Simulation summary

Task: estimate the DFT (PBEsol) result for Cl at the Te position in WC-type TeZr (1 in 18).
Answer: electronic DOS in a window of about ±0.4 eV centered on the Fermi energy 0.376 states/eV per atom

Q: What does DFT (PBEsol) give for CaYPd8B2 [P-31m]?
A: The electronic DOS in a window of about ±0.4 eV centered on the Fermi energy is 0.305 states/eV per atom.

Q: What does r2SCAN+SOC give for Bi at the Y position in AlB2-type B₂Y [P6/mmm, No. 191] (1 in 8)?
A: The energy of substitution is 4.47 eV.

Task: estimate the r2SCAN meta-GGA result for N₅V₂W₃ [P-6m2, No. 187].
Answer: lattice parameter a 2.812 angstrom and c 13.94 angstrom

Task: estimate the N12 result for the (110) surface of W3GeSi5 [I4mm] (9.1 Å film) (remark: doubtful: it includes the strain energy of another functional's geometry).
Answer: E_surf 2.57 J/m2

Q: What does HSE06 hybrid DFT give for the (001) BaIn₂Ir₄Sn₄ surface [I-42m, No. 121] (9.6 Å film) (remark: doubtful: it includes the strain energy of another functional's geometry)?
A: The E_surf is 1.38 J/m2.

Task: estimate the rev-vdW-DF2 result for the (100) AuPd₄Sn surface [C2/m, No. 12] (8.4 Å film).
Answer: electronic DOS in a window of about ±0.2 eV centered on the Fermi energy 0.465 states/eV per atom

Q: What does HISS+SOC give for the (110) As₂Cs₂Ga₂O surface [C2/m, No. 12] (7.6 Å film)?
A: The theoretical direct band gap is 2.290 eV.

Q: What does HSE06 hybrid DFT give for the (100) Ag₂GaInSe₂Te₂ surface [C2, No. 5] (12.5 Å film)?
A: The theoretical band gap is 0.95 eV.

Q: What does HSE06 hybrid DFT give for the (100) CoNi₄Pt₄ surface [I4/mmm, No. 139] (4.0 Å film)?
A: The theoretical band gap is 0.00 eV.

Task: estimate the MACE-MPA-0 (machine-learned potential) result for Re at the Mn position in AsMnPdPt₄ [P4/mmm, No. 123] (1 in 4).
Answer: energy of substitution 1.63 eV

Task: estimate the r2SCAN meta-GGA result for AlMg₄Sn [P4/mmm, No. 123].
Answer: lattice parameter a 4.712 angstrom and c 6.735 angstrom

Q: What does r2SCAN meta-GGA give for a neutral As vacancy (site 2 of 4) in As₄TiZr₃ [P3m1, No. 156] (32-atom cell)?
A: The electronic DOS in a window of about ±0.4 eV centered on the Fermi energy is 0.465 states/eV per atom.

Task: estimate the vdW-DF result for neutral I on the Bi site in Bi₂ILaO₄ [P4/mmm, No. 123] (32-atom cell, from the pure elements) (remark: doubtful: it includes the strain energy of another functional's geometry).
Answer: E_f 3.42 eV

Task: estimate the DFT-LDA result for the (010) Al₃InSb₄ surface [Cm, No. 8] (11.1 Å film).
Answer: ionization potential 4.86 eV

Q: What does MACE-MPA-0 (machine-learned potential) give for ZrSn3Te4S4 [P2/m] (remark: doubtful: it includes the strain energy of another functional's geometry)?
A: The E_f is -0.45 eV/atom.

Q: What does BEEF-vdW give for Mo at the Ta position in wolframite InO₄Ta (1 in 4) (remark: doubtful: it includes the strain energy of another functional's geometry)?
A: The energy of substitution is 3.93 eV.

Task: estimate the rVV10 result for a 2D sheet of ClOSc [Pmmn, No. 59] (1 layer).
Answer: cleavage energy 0.25 J/m2

Q: What does HSE06 hybrid DFT give for Nb3Mo2CrC4N2 [C2/m] (remark: not the ground state; doubtful)?
A: The mean atomic volume is 10.4 Å^3/atom.

Q: What does DFT-LDA give for OsBiSe [P21/c]?
A: The theoretical direct band gap is 0.751 eV.

Q: What does HSE06 hybrid DFT give for Ta at the Y position in ThSi2-type Si₂Y (5.56% Ta)?
A: The electronic DOS in a window of about ±0.4 eV centered on the Fermi energy is 0.367 states/eV per atom.

Q: What does PBEsol+DMFT give for VIn3Ga [R-3m]?
A: The max. long-lived d moment (PM state) is 0.866 μB, the largest equal-time local magnetic moment of any d shell is 2.049 μB and the quasiparticle mass enhancement is 1.639.

Q: What does DFT-LDA give for Al substituting for Sn in Mg9GaSn2 [P4/mmm] (1 in 8)?
A: The electronic DOS in a window of about ±0.4 eV centered on the Fermi energy is 0.357 states/eV per atom.

Q: What does DFT (PBEsol) give for Ge at the Sb position (site 3 of 3) in Al₅As₃InSb₃ [P3m1, No. 156] (1 in 9) (remark: doubtful)?
A: The energy of substitution is 0.41 eV.